Crystal  Space group  System  Method  Result
Cr$_5$Se$_8$  C2/m  (20-1) facet, top layer a half layer of Cr, then 3 Se  r²SCAN  Cr surface-atom displacement along the outward normal, referenced to the slab center -0.32 Å
L12 Ni3Sn  Pm-3m  (110) surface, ending in half a plane of Ni over NiSn  r²SCAN  Ni surface-atom displacement along the outward normal, referenced to the slab center -0.31 Å
Ba2Sn3O8  C2/m  (100) surface, ending in Ba over O  r²SCAN  Ba surface-atom displacement along the outward normal, referenced to the slab center -0.26 Å
alpha-Cu3V2O8  P-1  (010) surface, ending in half a plane of Cu over O  r²SCAN  Cu surface-atom displacement along the outward normal, referenced to the slab center -1.06 Å
LaAgAs$_2$  Pbcm  (120) facet, top layer As, then As and La  r²SCAN  As surface-atom displacement along the outward normal, referenced to the slab center 0.06 Å
MnSnSb  Fmmm  (001) surface, ending in half a plane of Sn over Sb  r²SCAN  Sn surface-atom displacement along the outward normal, referenced to the slab center 0.11 Å
KCrV$_2$O$_7$  P2/c  (210) facet, top layer O, then O and O  r2SCAN+U  O surface-atom displacement along the outward normal, referenced to the slab center 0.07 Å
Sc6Pd5Ge  Immm  (011) surface, ending in half a plane of Ge over Sc  r²SCAN  Ge surface-atom displacement along the outward normal, referenced to the slab center -0.29 Å
SrOsO$_3$  Pnma  (100) facet, top layer 2 O, then Sr  r²SCAN  O surface-atom displacement along the outward normal, referenced to the slab center 0.05 Å
C$_{16}$H$_{26}$Cu$_2$N$_4$O$_{12}$  P-1  (010) facet, top layer H (out of H$_2$O), then a half layer of H, C, HO (out of H$_2$O) and H  r2SCAN+rVV10  H surface-atom displacement along the outward normal, referenced to the slab center 0.12 Å
Zn2Ti3O8  P4332  (210) surface, ending in O over Zn and TiO3  r²SCAN  O surface-atom displacement along the outward normal, referenced to the slab center -0.05 Å
CdGa$_4$As$_4$S  R3m  (11-20) facet, top layer CdGa$_4$As$_4$S, then CdGa$_4$As$_4$S  r²SCAN  Cd surface-atom displacement along the outward normal, referenced to the slab center -0.31 Å; As surface-atom displacement along the outward normal, referenced to the slab center 0.22 Å; Ga surface-atom displacement along the outward normal, referenced to the slab center -0.47 Å; S surface-atom displacement along the outward normal, referenced to the slab center 0.22 Å
BaBi$_2$S$_4$  Cmcm  (130) facet, top layer BaS, then 2 S  r2SCAN+rVV10  S surface-atom displacement along the outward normal, referenced to the slab center 0.18 Å; Ba surface-atom displacement along the outward normal, referenced to the slab center -0.12 Å
tetragonal SrRuO$_3$  I4/mcm  (101) facet, top layer a half layer of Ru, then O  r²SCAN  Ru surface-atom displacement along the outward normal, referenced to the slab center -0.64 Å
Y2AuAl6Si4  R-3m  (10-11) surface, ending in Y over Al  r²SCAN  Y surface-atom displacement along the outward normal, referenced to the slab center -0.34 Å
Ba$_2$Ti$_6$O$_{13}$  C2/m  (100) facet, top layer a half layer of O, then Ba  r2SCAN+U  O surface-atom displacement along the outward normal, referenced to the slab center -0.15 Å
EuAuAs  P6$_3$/mmc  (0001) facet, top layer a half layer of Eu, then AuAs  r²SCAN  Eu surface-atom displacement along the outward normal, referenced to the slab center -0.36 Å
sulfoapatite Ba$_{10}$(PO$_4$)$_6$S  -  (0001) facet, top layer Ba, then 3 O  r²SCAN  Ba surface-atom displacement along the outward normal, referenced to the slab center -0.15 Å
monoclinic Gd2O3  C2/m  (010) surface, ending in Gd2O3 over Gd2O3  r²SCAN  Gd surface-atom displacement along the outward normal, referenced to the slab center -0.12 Å
GdP$_5$  P2$_1$/m  (100) facet, top layer a half layer of Gd, then 3 P, 2 P, 2 P, 3 P, 2 Gd and 3 P  r²SCAN  Gd surface-atom displacement along the outward normal, referenced to the slab center -1.38 Å
BiScSe3  P21/m  (001) surface, ending in Se over Bi  r2SCAN+rVV10  Se surface-atom displacement along the outward normal, referenced to the slab center -0.20 Å
NdZnSn  P6$_3$/mmc  (0001) facet, top layer a half layer of Nd, then Sn  r²SCAN  Nd surface-atom displacement along the outward normal, referenced to the slab center -0.44 Å
Pb$_2$Ti$_3$O$_8$  C2/m  (110) facet, top layer O, then O and Pb  r2SCAN+rVV10  O surface-atom displacement along the outward normal, referenced to the slab center -0.78 Å
wurtzite-stannite Cu$_2$MnGeS$_4$  -  (120) facet, top layer CuS, then MnS and S  r²SCAN  Cu surface-atom displacement along the outward normal, referenced to the slab center -0.55 Å; S surface-atom displacement along the outward normal, referenced to the slab center 0.00 Å